First-principles data

formula  space group  case  theory  remark  electronic DOS in a window of about ±0.2 eV centered on the Fermi energy [states/eV per atom]
Cr1 N3 Sr3 (0001)  P6₃/m, #176  t_film = 13.1 Å  GGA-PBE  doubtful  0.221